| Compound | Space group | System | Theory | Remark | Result | experimental value |
|---|---|---|---|---|---|---|
| ordered ScTa₀.₅Nb₀.₅O₄ | P2 | - | optB88-vdW | doubtful | hole mass (harmonic mean over directions) 2.723 m_e | - |
| ordered Zr₀.₅Ti₀.₅O₂ | P4̄2₁m | - | PBEsol | - | volume 11.5 Å³/atom | - |
| ordered Zr₀.₅Ti₁.₅B | P1̄ | (100)-plane biaxial strain: -1.5% | PBEsol | - | volume 13.3 Å³/atom | - |
| Rb₃RhClF₅ | Cm | - | PBEsol | - | volume 23.7 Å³/atom | - |
| ordered Ti₀.₅Zr₀.₅Se₁.₇₅Te₀.₂₅ | Pm | - | PBEsol+DMFT | - | largest lasting moment of a d shell in the paramagnet 0.063 μB; largest instantaneous moment of a d shell 1.492 μB; mass enhancement of the quasiparticles 1.081 | - |
| MoCr₃Al₂C₂ | P3m1 | - | HSE06 | - | bulk modulus 219 GPa | - |
| Cu₂Bi₂TiO₄SeS | Cmcm | - | PBEsol | - | calculated band gap 0.23 eV | - |
| MgIn₂SiSe₆ | R3̄ | at the lattice parameters of MgLa₂SiSe₆ | r2SCAN | - | mean distance to the nearest neighbour 2.599 Å; mean distance from the In site to its 6 nearest neighbours 2.838 Å | - |
| Mo₃S₅Te | P3m1 | - | TM | doubtful: it includes the strain energy of another functional's geometry | formation energy -0.61 eV/atom | - |
| Lu₄Pd₅In | P4/mmm | - | PBEsol | - | lowest optical phonon at the zone centre (negative if imaginary) 37.61 cm⁻¹ | - |
| PCl5 | P21/c | - | GW (G0W0 from PBE) | - | calculated smallest direct gap 5.279 eV | - |
| Rh₂RuAl₄ | R3m | (0001)-plane biaxial strain: +2% | PBEsol | doubtful: the average over energy may be far from the value at the Fermi level itself, and can even change the other way | density of states within about 0.2 eV of the Fermi level 0.699 states/eV per atom | - |
| Ga4SbAs3 | P63mc | - | r2SCAN | - | bulk modulus 67 GPa | - |
| CuAgN₂C₂O₂ | P1̄ | P1̄-type order, 0% pairs of dissimilar atoms | LDA | - | density of states within about 0.4 eV of the Fermi level 0.245 states/eV per atom | - |
| PbCdSnTe₃ | P3m1 | - | PET-OMat-S (machine-learned potential) | - | elastic constant C44 15.03 GPa; Poisson's ratio (Hill average) 0.336; longitudinal speed of sound in a polycrystal 2.771 km/s; transverse speed of sound in a polycrystal 1.378 km/s; elastic Debye temperature 144.5 K | - |
| TlRhSe₂ | R3̄m | - | LDA | - | calculated band gap 0.00 eV | - |
| LaMn2Sn2N | Cmmm | - | PBEsol | - | calculated band gap 0.00 eV | - |
| C₂H₆N₁₀S₂ | P1̄ | at a pressure of 3 GPa | HSE06+D3(BJ) | - | calculated smallest direct gap 3.219 eV | - |
| CaAuAs | P-6m2 | -2.4% uniaxial strain along [1-100] | PBEsol+D3(BJ) | - | calculated band gap 0.00 eV | - |
| Hg4ZnSeTe4 | I-4m2 | +2% biaxial strain in the (001) plane | r2SCAN | - | energy relative to the unstrained cell 3.239 meV/atom; mean in-plane stress, positive in tension 0.775 GPa | - |
| Sc₂MnTeO₈ | Cmmm | spins antiparallel between neighbouring (001) planes | PBEsol | - | calculated band gap 0.71 eV | - |
| ZnSe | P42/mnm | - | HSE06 | - | calculated band gap 2.47 eV | ZnSe (phase not stated): band gap 2.8 eV (77 K) |
| C10H10O4Te2 | P-1 | - | TPSSh | - | calculated band gap 3.30 eV | - |
| CsCr5Se8 | C2/m | at 2 GPa | PBEsol | - | largest spin moment on one atom 2.927 μB | - |